First-principles data

formula  space group  case  method  result
Nb6RhNi  Pm-3, no. 200  neutral niobium-on-nickel antisite, 32 atoms per supercell, pure elements as reference  PET-OMat-S (machine-learned potential)  defect formation energy 0.53 eV
UReB4  Cmmm  (010) surface, 13.9 Å film  r2SCAN meta-GGA  calculated band gap 0.00 eV